First-principles data

PET-OMat-S (machine-learned potential) predicts that TiTa4NbC6 (P3m1) has an E_form of -0.68 eV/atom. DFT (PBEsol) predicts that In2Te5 (I4/m) (remark: doubtful) has a static dielectric constant of 24.5.